PBE+D3(BJ) predicts that a neutral selenium antisite on the sulfur site (Se$_{S}$) (next to 3 In) in InGaSSe (P3m1) (vs. pure elements, 32 atoms/cell) has an E$_{form}$ of 0.32 eV.